Simulation summary

When a beryllium-on-silicon substitution (Be_Si) in β-trisilicon tetranitride (1 of 18 replaced) is calculated with HSE, the calculated widest gap near the Fermi level is 4.340 eV, the net spin moment of the cell is 2 μB and the largest spin moment on one atom is 0.503 μB. Measurements on undoped Si3N4 (amorphous) find a band gap of 5.0 eV (approximate value).